{"formula": "PtRh2Zn", "sg": "Cmmm", "xc": "PBEsol", "formation energy [eV per atom]": -0.19}
{"formula": "CdSiS3", "sg": "No. 148", "xc": "GW (G0W0 from r2SCAN)", "calculated band gap [eV]": 2.51}